Calculated properties

Q: What does rev-vdW-DF2 give for the reaction H2* + I* → HI* + H* on Si-terminated hexagonal MoSi2(10-11) (remark: DFT didn't follow the whole path)?
A: The breaking H–H bond length in the transition state is 1.08 angstrom, the forming H-I bond distance at the TS is 1.89 angstrom, the transition-state imaginary-mode wavenumber with immobile slab atoms, sign dropped is 624 1/cm, the net charge on the adsorbate at the saddle point (Bader partitioning) is -0.42 e and the ΔE_ZPE‡ for the forward reaction is -0.06 eV.